Computed values

## Ga₂O₃ (amorphous), Ga atom (bonded to 4 O at 1.76 to 1.91 Å), pristine structure from quench run 5
LAK on r²SCAN geometries results
remark: such values missed their lab check; a learned potential made the glass
quadrupole coupling C_Q of ⁷¹Ga: -24.6 MHz

## amorphous In-Ga oxide (In:Ga = 1:2), Ga atom (bonded to 4 O at 1.82 to 1.96 Å), defect-free, quenched sample 8
r²SCAN with semicore states results
remark: such values missed their lab check; a learned potential made the glass
quadrupole coupling C_Q of ⁷¹Ga: 27.6 MHz

## amorphous gallium zinc oxide with an atomic Ga:Zn ratio of 5:1, Ga atom (bonded to 4 O; 3.21 Å from the defect) at interstitial H (charge -1; as H on metal; nearest metals Ga at 1.6 Å, Zn at 1.9 Å, Ga at 3.0 Å, Ga at 3.2 Å and Ga at 3.2 Å)
LAK on r²SCAN geometries results
remark: such values missed their lab check; a learned potential made the glass; usually not the lowest form at this charge
quadrupole coupling C_Q of ⁷¹Ga: -11.5 MHz

## amorphous indium gallium oxide with an atomic In:Ga ratio of 1:5, Ga atom (bonded to 5 O; 3.07 Å from the defect) at an O vacancy (charge 0; the missing O was bonded to 1 In and 2 Ga; nearest metals In at 1.8 Å, Ga at 1.8 Å, Ga at 3.0 Å, Ga at 3.1 Å and Ga at 3.5 Å)
HSE06 on r²SCAN geometries results
remark: such values missed their lab check; a learned potential made the glass
quadrupole coupling C_Q of ⁷¹Ga: -23.2 MHz

## amorphous Ga-Zn oxide (Ga:Zn = 2:1), Ga atom (bonded to 4 O at 1.82 to 1.87 Å), defect-free, quenched sample 6
r²SCAN with semicore states results
remark: such values missed their lab check; a learned potential made the glass
quadrupole coupling C_Q of ⁷¹Ga: 21.1 MHz